Computed values

1. La5Pt2 (space group No. 15), (001) surface plane, film thickness 10.8 Å: GGA-PBEsol calculated electronic band gap 0.0 eV
2. LaYBiTe (space group No. 160): GGA-PBEsol mean density of states in a window of roughly ±0.4 eV centred on E_F 0.469 states/eV per atom
3. BaCaF2 (space group No. 166): SevenNet-l3i5+D3(BJ) (machine-learned potential) G_H 6.43 GPa, Hill-averaged Young's modulus 18.15 GPa, elastic tensor component C11 49.25 GPa, elastic tensor component C12 38.12 GPa, elastic tensor component C13 23.15 GPa, elastic tensor component C33 43.11 GPa
4. TaMoCo5Al (space group No. 38), neutral H at an interstitial site, 32 atoms/cell: HSE electron spin polarization in an energy window around E_F 30.64 %, net magnetic moment of the simulation cell (spin only) 28.83 μB, maximum spin magnetic moment on a single atom 1.968 μB
5. Hf2RuSi2 (space group No. 127): r²SCAN a-axis length 6.279 Å, c-axis lattice parameter 4.102 Å, mass density 10.56 g/cc, mean distance to the closest neighbouring atom 2.515 Å, minimum interatomic distance 2.405 Å
6. WReS2Se2 (space group No. 8), atomically thin sheet, 1 monolayer: MS-B86bl calculated electronic band gap 0.0 eV
7. Ca3FeO (space group Pm-3m): r2SCAN-L mean density of states in a window of roughly ±0.4 eV centred on E_F 1.276 states/eV per atom, electron spin polarization in an energy window around E_F -60.89 %, maximum spin magnetic moment on a single atom 2.769 μB
8. YMoN3 (space group No. 26), (010) surface plane, film thickness 11.8 Å: SevenNet-l3i5 (machine-learned potential) surface energy γ 0.6 J/m^2
9. Mg3VO4 (space group No. 13), neutral Li at an interstitial site, 32 atoms/cell: rSCAN calculated HOMO-LUMO energy gap ΔE_HL 0.000 eV
10. Ta3Mo2Rh (space group No. 123), (110) surface plane, film thickness 9.1 Å: r²SCAN mean density of states in a window of roughly ±0.2 eV centred on E_F 0.763 states/eV per atom
11. Hf2ZrTiTe8 (space group No. 12), atomically thin sheet, 2-layer slab: N12 mean density of states in a window of roughly ±0.2 eV centred on E_F 0.324 states/eV per atom
12. Pb3Sn2SeTe4 (space group No. 139), (110) surface plane, film thickness 9.5 Å: optB88-vdW electron affinity 4.0 eV
13. Cs3MnI5 (space group No. 140): r2SCAN+rVV10 calculated max. energy gap near E_F 3.140 eV, calculated HOMO-LUMO energy gap ΔE_HL 3.140 eV
14. Sb2S3 (space group No. 2), Se incorporated on the S sublattice (site 1 of 6), 1/24 substitution: rVV10 substitution energy 0.3 eV
15. WTiMo2S8 (space group No. 44), neutral W on the Mo site, 24 atoms/cell: GFN1-xTB (tight binding) mean density of states in a window of roughly ±0.4 eV centred on E_F 0.340 states/eV per atom
16. full-Heusler MgPd2Sb, (110) surface plane, film thickness 9.1 Å: HSE03+SOC (remark: doubtful) mean density of states in a window of roughly ±0.2 eV centred on E_F 0.276 states/eV per atom
17. MgCdZnO3 (space group No. 10), neutral Mg on the Zn site (site 1 of 2), 24-atom supercell, elemental reference states: LDA (remark: doubtful: it includes the strain energy of another functional's geometry) formation energy E_f -3.0 eV
18. TaW7 (space group No. 123): r2SCAN+rVV10 mean density of states in a window of roughly ±0.4 eV centred on E_F 0.362 states/eV per atom
19. PuOBr (space group P4/nmm), (100) surface, 8.1 Å film: HSE (remark: doubtful) electron affinity 2.1 eV
20. MgLaY, film, in (100) orientation,, approximately 8 Å thick, with Cd on the outermost Mg sites: r²SCAN calculated electronic band gap 0.0 eV
21. TiAu2Al, film, in (110) orientation,, approximately 9 Å thick, with Tl on the outermost Al sites: r²SCAN work function φ 4.3 eV
22. Au7Ag6 (space group R-3m): HSE calculated electronic band gap 0.0 eV
23. BaGaGe (space group No. 194), Ca incorporated on the Ba sublattice (site 2 of 2), 1/12 substitution: r²SCAN substitution energy 0.4 eV
24. YSeF (space group No. 62), neutral Se vacancy, 24 atoms/cell: GGA-PBEsol average nearest-neighbor outward relaxation at the defect site -0.022 Å, maximum host-atom displacement 0.223 Å
25. Ge3Sb2SeTe5 (space group P1), Bi substituting for Ge (site 2 of 3), 1 in 9: r²SCAN mean density of states in a window of roughly ±0.4 eV centred on E_F 0.343 states/eV per atom
26. RuCo2PtAl4 (space group R-3m): mBEEF mean density of states in a window of roughly ±0.4 eV centred on E_F 0.439 states/eV per atom
27. L12 TiPt3 (space group Pm-3m), Li substituting for Ti, 1 in 8: r²SCAN (remark: doubtful) substitution energy 0.7 eV
28. TiCrC (space group R3m), (11-20) surface, 8.9 Å film: LDA mean density of states in a window of roughly ±0.2 eV centred on E_F 0.741 states/eV per atom
29. Ti2Nb2CN3 (space group P4/mmm): SOGGA mean density of states in a window of roughly ±0.2 eV centred on E_F 0.426 states/eV per atom
30. W2O3I4 (space group No. 2), Se incorporated on the I sublattice (site 3 of 3), 1/16 substitution: HSE (remark: doubtful: a hybrid seldom loses a moment, so this one has probably kept a false state from its start) calculated max. energy gap near E_F 0.316 eV, calculated HOMO-LUMO energy gap ΔE_HL 0.000 eV, net magnetic moment of the simulation cell (spin only) 0.000 μB, maximum spin magnetic moment on a single atom 0.323 μB
31. TaSn2 (space group No. 153): r2SCAN+SOC mean density of states in a window of roughly ±0.4 eV centred on E_F 0.394 states/eV per atom
32. PtCoO2 delafossite, Au incorporated on the Co sublattice, 1/7 substitution: r2SCAN+rVV10 substitution energy 6.2 eV